| Crystal | Method | a [Å] | Cell parameter along the c axis [Å] | measured |
|---|---|---|---|---|
| scheelite CaO4W | revPBE | 5.367 | 11.717 | a = 5.242, c = 11.372 Å (scheelite, 298 K, X-ray diffraction) |